Computed values

| Compound | Symmetry | Functional | Result |
|---|---|---|---|
| orthorhombic PtZnSi | Pnma | r2SCAN meta-GGA | d_NN(Pt–Si) 2.44 Å; d_NN(Pt–Zn) 2.66 Å |
| hexagonal CsTaS3 | P6_3mc | r2SCAN+rVV10 | d_NN(Ta–S) 2.32 Å; d_NN(Cs–S) 3.64 Å |